DFT results

We ran HSE06 hybrid DFT on SnSi3S6 in R3 (remark: doubtful: it includes the strain energy of another functional's geometry) and found that its ΔH_mix relative to Si2S3 (R-3) and Sn2S3 (R-3) is -77.40 meV per atom.